With DFT-r2SCAN, we obtain for intermetallic Nb5Ru [#123] (+1.6% uniaxial strain along [100]) a density of states within about 0.2 eV of the Fermi level of 0.759 states/eV per atom, an energy relative to the unstrained cell of 2.275 meV/atom and a uniaxial stress, positive in tension of 2.857 GPa.

Calculations on TiPt6Si4 [P-6m2] with PET-OMat-S (machine-learned potential) yield a volume of 15.3 Å³ per atom.

Calculations on Cd5ZnSSe5 [#146] (-1% biaxial strain in the (0001) plane) with PET-OMAD-S (machine-learned potential) yield a volume of 26.2 Å³ per atom.

With DFT-PBEsol, we obtain for intermetallic Y2Rh4AlGa3 [#38] a density of states within about 0.4 eV of the Fermi level of 0.476 states/eV per atom, a shear modulus (Hill average) of 43.55 GPa, a Young's modulus (Hill average) of 117.6 GPa, a highest zone-centre vibration of the computed cell of 363.3 cm⁻¹, an energy of mixing from YRh2Ga2 and YRh2Al2 in the I4/mmm structure of -5.322 meV/atom and a Poisson's ratio (Hill average) of 0.350.